r²SCAN+rVV10 predicts that Cs2K2Mg3F10 in I4/mmm has a volume of 14.6 Å³/atom.
r2SCAN meta-GGA predicts that the (116) surface of LaYPd5Si2 in P4/mmm, tetragonal has a surface energy of 1.46 J/m2.
r²SCAN (on a learned potential's structures, which DFT didn't relax again where its forces were small, with any size correction from that potential's own relaxations) gives Ba12Zr9Mo2O36 in R-3m, rhombohedral a migration barrier for interstitial Cu along the easiest path of 0.88 eV.
r²SCAN+D4 predicts that Au2TiTe6 in P-3m1 has a volume of 27.4 Å³/atom.
r²SCAN+rVV10 predicts that NaSbO2(OH)2 in C2/m, monoclinic has an energy of formation of -1.52 eV/atom.
r²SCAN+rVV10 predicts that Sr24RuSi8O7 in P-1 has a net moment of 0.00 μB/atom.
r2SCAN meta-GGA predicts that Tc3Ge in P63/mmc, hexagonal has a density of 10.70 g/cm³, an energy above competing phases of 155 meV/atom, a cohesive energy of 5.61 eV/atom and a states at Fermi level of 1.09 per eV per atom.
r2SCAN meta-GGA predicts that a H interstitial defect in Hf5Zr4Pt18 in F-43m, cubic (remark: in a cell of 27 atoms) has a binding energy of one added H atom of 0.75 eV and a volume that one added H atom takes up of 2.6 Å³.
r2SCAN meta-GGA predicts that BiCu16Hg8Si7Te31I in Cm has a bulk modulus of 51 GPa.
r2SCAN meta-GGA gives the (321) surface of Sc4Si3 in I-43d, cubic a surface energy of 1.54 J/m2.
HSE06 hybrid DFT gives La4W6O23F in P-1, triclinic a net moment of 0.00 μB/atom.
r²SCAN+rVV10 predicts that Zr2O2SeS in P4mm, tetragonal has an energy of formation of -2.72 eV/atom.